DFT results

Experimentally, AlCo (Pm-3m) has a density of 6.14 g/cm³ (B2, from lattice parameters). According to DFT-r2SCAN, CsCl-type AlCo has a density of 6.27 g/cm³, a cohesive energy Ec of 4.70 eV per atom and a DOS at the Fermi level of 0.182 per eV per atom. According to r2SCAN+rVV10, Cu2C3N6H6Br2 (P21/m, monoclinic) has a density of 3.09 g/cm³, an energy relative to the most stable decomposition products of 50 meV atom⁻¹ and a cohesive energy Ec of 4.32 eV per atom. At the DFT-r2SCAN level, RuCa3LiO6 (R-3c, rhombohedral) shows a density of 4.11 g/cm³, an energy relative to the most stable decomposition products of -31 meV atom⁻¹ and a cohesive energy Ec of 5.35 eV per atom. According to DFT-r2SCAN, Sc6TeO12 (R-3, rhombohedral) has a density of 4.53 g/cm³, an energy relative to the most stable decomposition products of -23 meV atom⁻¹ and a cohesive energy Ec of 6.52 eV per atom. At the DFT-r2SCAN level, MnAg2SiSe4 (Pc, monoclinic) shows a density of 5.13 g/cm³, an energy relative to the most stable decomposition products of 4 meV atom⁻¹ and a cohesive energy Ec of 3.46 eV per atom. According to r2SCAN+rVV10, Ca5Sb3Cl (P63/mcm, hexagonal) has a density of 4.01 g/cm³ and a cohesive energy Ec of 3.86 eV per atom. According to r2SCAN+rVV10, Li2CsSb (Pmmn, orthorhombic) has a density of 3.56 g/cm³, an energy relative to the most stable decomposition products of -22 meV atom⁻¹ and a cohesive energy Ec of 2.41 eV per atom. According to rev-vdW-DF2, As2Se2S (C2/m, monoclinic) has a density of 4.89 g/cm³ and an energy relative to the most stable decomposition products of -4 meV atom⁻¹. In the lab, BeNa2F4 (P21/c) shows a density of 2.477 g/cm³ (γ', monoclinic, 293 K, pycnometry). According to DFT-r2SCAN, BeNa2F4 (P21/c, monoclinic) has a density of 2.57 g/cm³, an energy relative to the most stable decomposition products of -28 meV atom⁻¹ and a cohesive energy Ec of 4.60 eV per atom. At the DFT-r2SCAN level, PtTb2Ge3 (P6/mmm, hexagonal) shows a density of 9.78 g/cm³, an energy relative to the most stable decomposition products of 6 meV atom⁻¹ and a DOS at the Fermi level of 0.32 per eV per atom. At the DFT-r2SCAN level, cubic Mn7CdO12 shows a density of 5.75 g/cm³, an energy relative to the most stable decomposition products of 22 meV atom⁻¹, a cohesive energy Ec of 4.87 eV per atom and a DOS at the Fermi level of 0.13 per eV per atom. In the lab, Mg2SrSb2 (P-3m1) shows a density of 4.2 g/cm³ (Al2CaSi2 type, X-ray density). According to DFT-r2SCAN, Mg2SrSb2 (P-3m1, trigonal) has a density of 4.15 g/cm³, an energy relative to the most stable decomposition products of -119 meV atom⁻¹ and a cohesive energy Ec of 3.00 eV per atom. According to DFT-r2SCAN, Fe5Ge (P-3m1, trigonal) has a density of 8.14 g/cm³, an energy relative to the most stable decomposition products of 7 meV atom⁻¹, a cohesive energy Ec of 4.59 eV per atom and a DOS at the Fermi level of 0.59 per eV per atom. At the r2SCAN+rVV10 level, InBiS3 (P21/m, monoclinic) shows a density of 5.19 g/cm³, an energy relative to the most stable decomposition products of 78 meV atom⁻¹ and a cohesive energy Ec of 3.41 eV per atom. At the DFT-r2SCAN level, Fe11MoSm (Imm2, orthorhombic) shows a density of 8.12 g/cm³, an energy relative to the most stable decomposition products of 69 meV atom⁻¹ and a DOS at the Fermi level of 0.70 per eV per atom. At the DFT-r2SCAN level, Co2YH6 (P6/mmm, hexagonal) shows a density of 5.13 g/cm³, a cohesive energy Ec of 3.38 eV per atom and a DOS at the Fermi level of 0.081 per eV per atom.